Calculated properties

[r2SCAN meta-GGA] Ba₃BiSc₂O₉ (P3̄m1): field gradient Vzz (Bi) = -0.69 ×10²¹ V/m², field gradient's asymmetry (Bi) = 0.00, quadrupole coupling size (Bi) = 7.05 MHz, highest NQR line (Bi) = 1.18 MHz, field gradient Vzz (Sc) = -0.08 ×10²¹ V/m², field gradient's asymmetry (Sc) = 0.00
[r2SCAN meta-GGA] NbNi₆Cu (P6̄m2): field gradient Vzz (Nb) = -1.61 ×10²¹ V/m², field gradient's asymmetry (Nb) = 0.00, quadrupole coupling size (Nb) = 12.4 MHz, highest NQR line (Nb) = 2.07 MHz, field gradient Vzz (Cu) = 1.05 ×10²¹ V/m², field gradient's asymmetry (Cu) = 0.00